Calculated properties

When Sn3Si5 (P-4m2) is calculated with DFT-HSE06, the calculated widest gap near the Fermi level is 0.730 eV and the calculated gap between filled and empty levels is 0.730 eV.

We ran r2SCAN+D3(BJ) on In substituting for Ta (site 1 of 2) in 4Hb-TaSe2 (P63/mmc) (1 in 16) and found that its lattice constant a is 3.497 Å, its lattice constant c is 25.14 Å, its mean distance from the doped site to its 6 nearest neighbours is 2.667 Å and its change in volume per atom is 1.456 %.

When a Mn dopant on a Si site (Mn_Si) (next to 2 Si and 6 Zr) in ZrSi₂ (Cmcm, No. 63) (1 in 36) is calculated with DFT-PBEsol, the substitution energy is 1.47 eV.

When Mn₂CoAl (F-43m, No. 216) is calculated with vdW-DF-cx (remark: doubtful: the moment doesn't fit the electron count, so bands are partly filled on this k-mesh), the largest spin moment on one atom is 3.126 μB.

When Zr2PdPtGe2 (Pmc21) is calculated with WC (remark: doubtful: it includes the strain energy of another functional's geometry), the energy of mixing from ZrPtGe and ZrPdGe in the Pnma structure is -5.277 meV/atom.

We ran DFT-HSE06 on Ag₆Ga₄Al₂Se₉S₃ (P1, No. 1) (remark: doubtful: it includes the strain energy of another functional's geometry) and found that its energy of mixing from Ag3Ga2AlSe6 and Ag3Ga2AlS6 in the I-4 structure is 4.025 meV/atom.

We ran DFT-PBEsol on Ba₂AuCu (Fm-3m, No. 225) and found that its elastic constant C44 is 15.32 GPa, its Poisson's ratio (Hill average) is 0.307, its longitudinal speed of sound in a polycrystal is 2.708 km/s, its transverse speed of sound in a polycrystal is 1.430 km/s and its elastic Debye temperature is 153.9 K.

When Sr₄As₂ClBr (P2/m, No. 10) is calculated with DFT-r2SCAN, the formation energy is -1.93 eV per atom.

We ran DFT-HSE06 on a N dopant on an O site (N_O) (next to 1 Fe) in K₂NaFeO₃ (Cmme, No. 67) (1 in 12) and found that its substitution energy is 4.88 eV.

We ran DFT-HSE06 on K₂BiSbS₂Se₂ (Cm, No. 8) and found that its calculated band gap is 1.54 eV.

When Ti₄MoIr₅(110) surface (P4/mmm, No. 123) (8.1 Å film) is calculated with rev-vdW-DF2, the calculated band gap is 0.00 eV.

When Sc₂SbS(11-20) surface (R3m, No. 160) (9.3 Å film) is calculated with DFT-r2SCAN, the density of states within about 0.2 eV of the Fermi level is 0.324 states/eV per atom.

We ran DFT (LDA) on CdHgZnTe₃(11-20) surface (P3m1, No. 156) (4.5 Å film) and found that its electron affinity is 3.56 eV.

When TiCoAs(010) surface (Pnma, No. 62) (5.5 Å film) is calculated with DFT-HSE06, the density of states within about 0.2 eV of the Fermi level is 0.630 states/eV per atom.

We ran PET-MAD-S 1.6 (machine-learned potential) on YSc₅S₆(010) surface (C2/m, No. 12) (11.0 Å film) and found that its surface energy is 1.19 J/m².

We ran BEEF-vdW on Sr₅Mg₄Zn(101) surface (P4/mmm, No. 123) (11.9 Å film) and found that its density of states within about 0.2 eV of the Fermi level is 0.983 states/eV per atom.

When a (101) film of NbPd (about 9 Å thick ({111} on the underlying cubic axes), with Cd for the outermost Nb) is calculated with SCAN+rVV10, the calculated band gap is 0.00 eV.

When Ca₂Rh₂Zn(100) surface (C2/c, No. 15) (14.1 Å film) is calculated with MACE-MPA-0 (machine-learned potential), the surface energy is 0.98 J/m².

We ran HSEsol on CoCu₂(11-20) surface (P-6m2, No. 187) (3.7 Å film) and found that its calculated band gap is 0.00 eV.

When neutral In on the Pd site (In_Pd) (next to 4 In and 8 Pd) in Pd₅AuIn₂ (I4/mmm, No. 139) (32-atom cell, from the pure elements) is calculated with DFT-r2SCAN, the formation energy is -0.84 eV.

We ran DFT-HSE06 on a Ge dopant on an Al site (Ge_Al) in BeLa₃AlS₇ (P6₃, No. 173) (1 in 4) and found that its calculated widest gap near the Fermi level is 1.682 eV, its calculated gap between filled and empty levels is 0.677 eV, its net spin moment of the cell is 1 μB and its largest spin moment on one atom is 0.229 μB.

When Li₂BaAs₂(100) surface (I4/mmm, No. 139) (13.5 Å film) is calculated with PET-MAD-S 1.6 (machine-learned potential), the surface energy is 0.95 J/m².

We ran DFT-PBEsol on Ca₄Mg₆Zn₃In (P1, No. 1) and found that its volume is 24.4 Å³ per atom.

We ran DFT-PBEsol on a neutral Al vacancy (V_Al) in Ti₂IrRhNi₂Al₂ (P-4m2, No. 115) (32-atom cell) and found that its density of states within about 0.4 eV of the Fermi level is 0.764 states/eV per atom.